Q: What does r2SCAN molecular dynamics give for one impact of a neutral 50 eV Kr atom on pristine monoclinic HfO2(-111) (incidence along the normal, b = 1.69 Å to O at the top and b = 0.10 Å to Hf at depth 0.9 Å below the top, aimed 0.1 Å from the highest Hf atom, slab at 0 K, when the force on the projectile is greatest) (remark: one trajectory, not a mean)?
A: The force on the projectile is 120.5 eV/Å, the distance from the projectile to the nearest Hf atom is 1.51 Å, the depth of the projectile (below the host's highest atom, negative above it) is -0.50 Å and the kinetic energy of the projectile is 3.43 eV.